Computed values

Within optB88-vdW, Mg₃BN₃(110) in P4/mmm, No. 123 (t_film = 6.5 Å) is found to have a calculated smallest direct gap of 1.161 eV.
Within OFR2, a substitutional Cr impurity at the Fe site in EuFe₄P₁₂ in Im-3, No. 204 (sublattice concentration 1/8) (remark: doubtful: it includes the strain energy of another functional's geometry) is found to have a ΔE_sub of 0.87 eV.
Within HSE06, MnFeB₃(001) in Cmcm, No. 63 (t_film = 10.3 Å) (remark: doubtful: it includes the strain energy of another functional's geometry) is found to have a specific surface energy of 2.52 J/m^2.
Within PBEsol+DMFT, a neutral Co monovacancy (site 1 of 2) in Mn₄RhCo₃ in I4/mmm, No. 139 (supercell of 32 atoms) is found to have a maximum long-time d-shell magnetic moment in the paramagnetic phase of 3.542 μ_B and a largest instantaneous d-electron local moment of 3.708 μ_B.